First-principles data

RuZr$_{2}$Si$_{2}$ [C2/m] | DFT-r2SCAN | Fermi-level DOS projected onto Zr 4d orbitals (per eV per Zr atom) 0.57 | Fermi-level DOS projected onto Ru 4d orbitals (per eV per Ru atom) 0.50 | Fermi-level DOS projected onto Si 3p orbitals (per eV per Si atom) 0.12
Zn2GeSiP4 [I-4] | r2SCAN shifted to the HSE06 gap | refractive index in the long-wavelength limit 3.09 | ion-clamped dielectric constant 9.52 | index of refraction at 589 nm 3.44 | optical anisotropy Δn in the long-wavelength limit 0.021 | birefringence at 589 nm 0.049 | direct absorption onset at α = 1 μm⁻¹ 2.65 eV
Pd$_{3}$Mg [I4/mmm] | DFT-r2SCAN | V/N 15.2 A^3/atom
Cu$_{5}$Pd$_{12}$Sr$_{2}$ [R$\bar{3}$m] | DFT-r2SCAN | V/N 16.3 A^3/atom
AgBi5Te8 [F-43m] | r2SCAN shifted to the HSE06 gap+SOC | absorption coefficient at 589 nm from direct transitions 50 per μm | photovoltaic efficiency limit of a 0.5 μm film from direct optical transitions 19.6 %
MgCoGa5 [P4/mmm] | DFT-r2SCAN | width of the photon-energy range with hyperbolic dispersion 0.00 eV | average interband contribution to Im(ε) in the 800–2500 nm range 46
Ga$_{5}$RhNi$_{4}$ [P4/mmm] | DFT-r2SCAN | plasma frequency 5.76 eV | rms electron group velocity at E$_{F}$ 6.38 ×10⁵ m/s | product of resistivity and mean free path 9.73 ×10⁻¹⁶ Ω m² | plasma frequency along the direction where it is lowest 5.22 eV | maximum plasma energy ħω_p 6.01 eV | ρ × λ (best axis) 9.01 ×10⁻¹⁶ Ω m²
Nb$_{2}$AuSe$_{4}$ [P3m1] | r2SCAN+rVV10 | Fermi-level DOS projected onto Au 5d orbitals (per eV per Au atom) 0.054 | Fermi-level DOS projected onto Nb 4d orbitals (per eV per Nb atom) 1.24 | Fermi-level DOS projected onto Se 4p orbitals (per eV per Se atom) 0.17